HSE06 predicts that CuTaO3 (R-3c) (temperature: 300) has a lattice thermal conductivity along c at 300 K by the Boltzmann equation in HSE06 of 6.18 W/(m K).
r²SCAN predicts that Ba3FeMoTcO9 (P4mm) has a volume of 13 Å³ per atom.